A recoiling B atom in BN (space group F-43m) (bonded to 4 N, 184-atom cell at 0 K, kicked along [-1 1 0.2], 43° from pointing at a bonded neighbour, on a line that passes 0.3 Å from the B atom 2.5 Å ahead) was studied in r2SCAN molecular dynamics, where its peak kinetic energy of the most energetic secondary recoil for a primary recoil of 29.7 eV equals 3.9 eV, its peak kinetic energy of the most energetic secondary recoil for a primary recoil of 32.6 eV equals 4.7 eV, its peak kinetic energy of the most energetic secondary recoil for a primary recoil of 35.7 eV equals 5.8 eV, its peak kinetic energy of the most energetic secondary recoil for a primary recoil of 42.8 eV equals 8.2 eV, its peak kinetic energy of the most energetic secondary recoil for a primary recoil of 51.4 eV equals 11.4 eV and its peak kinetic energy of the most energetic secondary recoil for a primary recoil of 61.6 eV equals 15.4 eV.